Simulation summary

* a-SiO₂ (4.1 OH/nm²), Sn atom (in C4H12N2Sn; bonded to 2 N, and to 2 O of the surface) of the adsorbed product of the step O-H* + O-Sn(NMe2)3* → (O)2Sn(NMe2)2* + HNMe2 (earlier: Sn(NMe2)4 binds at O-H and loses NMe2 as HNMe2), coverage 0.69 per nm²: r²SCAN ΔSCF on r²SCAN+rVV10 geometries (remark: its lab check passed, but had no case like this; one small patch, and a learned potential made the glass; the surface is metastable, as it has a lower form; its calibration, in a metal, may not carry over; the product may have lower forms) Sn 3d5/2 XPS peak position on a binding-energy scale zeroed at the adsorbate-free surface's vacuum level and calibrated with one measured line 493.24 eV